DFT results

La₂Zn₄GaAl₃ [C222, orthorhombic], hafnium dopant on a lanthanum site (HfLa), 1/6 substitution by HSE06 hybrid DFT -> density of states N(E) averaged over approximately EF ± 0.4 eV 0.236 states/eV per atom